Simulation summary

in-layer Ti interstitial in free-standing InSe monolayer / rev-vdW-DF2 (remark: the same atoms are lower as another defect; not checked against measurements) / binding energy of the free neutral atom to the sheet (positive if bound) 3.68 eV
free-standing single layer of 1T-SnS2 with one adsorbed nickel atom / rev-vdW-DF2 (remark: not checked against measurements) / binding energy of the free neutral atom to the sheet (positive if bound) 4.67 eV